Simulation summary

Within DFT (r2SCAN), ordered Hf₀.₅Zr₀.₅O₂ [P2₁] is found to have an elastic constant (C46) of -1.6 GPa.
Ag₃Ga₃SiSe₈ [P-4] was studied in r2SCAN+rVV10 and r2SCAN, where its elastic constant (C11) equals 69.9 GPa, its elastic constant (C12) equals 38.2 GPa, its elastic constant (C13) equals 44.8 GPa, its elastic constant (C33) equals 60.0 GPa, its elastic constant (C44) equals 19.9 GPa and its elastic constant (C66) equals 22.7 GPa.
Sr₃As₄ [Fdd2] was studied in r2SCAN+rVV10 and r2SCAN, where its elastic constant (C44) equals 26.4 GPa, its elastic constant (C55) equals 21.9 GPa and its elastic constant (C66) equals 29.7 GPa.
zinc-blende beryllium monosulfide [F-43m] was studied in DFT (r2SCAN), where its elastic constant (C11) equals 165 GPa, its elastic constant (C12) equals 64.1 GPa and its elastic constant (C44) equals 87.3 GPa.